formula, case, theory, remark, result
elementary step *NiCl → *Ni + *Cl on Ni(111), -, r2SCAN+rVV10//rev-vdW-DF2, this method puts whole depositions too far uphill, ΔE_rxn (species adsorbed separately) -0.02 eV
isolated slab with 5 metal-atom layers built from bulk P42/nmc ZrO₂ in the (101) orientation, "indexed on a 3.6 × 3.6 × 5.2 Å cell, with 2 H2O taken up on each face per 45 Å² cell", r2SCAN+rVV10, not checked against measurements, "mean Bader charge of the cations in cation layer 1, counted inward from the surface and averaged over the two faces 2.67 e; mean Bader charge of the cations in cation layer 2, counted inward from the surface and averaged over the two faces 2.68 e; mean Bader charge of the cations in cation layer 3, counted inward from the surface and averaged over the two faces 2.69 e"
amorphous HfO₂ with 6.7 OH per 100 Å² of surface, "reaction O-H* + HfCp2Cl2 → O-Hf(C5H5)2Cl* + HCl (HfCp2Cl2 = dichlorobis(cyclopentadienyl)hafnium) at a full inhibitor layer of aniline (bound by aniline + OH* → C6H6N* + H2O; 4.2 per nm²), less one molecule per cell,, 1.19 nm² cell, gas at 10 Pa", transition-state theory on HSE06-D3(BJ)//r2SCAN+rVV10, "not checked against measurements; from a constrained structure, not a true saddle; one patch of a glass that a learned potential made; with estimated vibrations", log10 of the forward rate constant from the adsorbed state (s⁻¹) at 250 °C -3.3
the reactant complex of the gas-phase protolysis TaCl5 + (CH3)3CNH2 → Ta((CH3)3CNH)Cl4 + HCl, singlet, PW6B95-D3(BJ)//ωB97X-D3(BJ), not checked against measurements, "H_rel (298 K, separated reactants as zero) -123.9 kJ mol⁻¹"